Calculated properties

## 6-atom Mn cluster on the clean buckled-dimer Si(100)-p(2×2) surface, most stable structure located, not reacted with the substrate
r2SCAN+rVV10 results
remark: this method missed its lab check; an atom lies within the surface; includes a change of depth between the clusters; the flat form isn't level
energy to split into adsorbed clusters of 4 and 2 atoms: 0.73 eV

## Ni(111) (clean surface), ordered monolayer of the phosphonic acid C12H11O3P (R-PO(OH)2 → RPO3H* + ½ H2, R = biphenyl-4-yl)
optB88-vdW on rev-vdW-DF2 geometries results
remark: not checked against measurements; a small difference, which magnifies errors
reaction energy per added molecule (on going from 3.21 to 3.85 per nm², negative if favourable): -2.8 eV
reaction energy per added molecule (on going from 3.85 to 4.81 per nm², negative if favourable): -2.3 eV